compound  symmetry  system  functional  remark  result
Au2AgIn2Sn  P-4m2, #115  neutral indium antisite on the silver site, 24-atom cell  TM  doubtful  density of states within about 0.4 eV of the Fermi level 0.337 states/eV per atom
Co4NiCu  P-6, #174  substitutional manganese impurity at the copper site, 1 in 6  vdW-DF2  -  density of states within about 0.4 eV of the Fermi level 1.131 states/eV per atom; spin polarisation near the Fermi level -52.12 %; largest spin moment on one atom 2.489 μB